At the DFT (r2SCAN) level, ordered Hf0.25Zr0.75N in Pm-3m shows a resistivity ρ at 300 K of 14.7 micro-ohm cm.